At the PBE+U level, Li2Ni2SbO6 (space group C2221) shows a net spin moment of 0.27 μ_B/atom.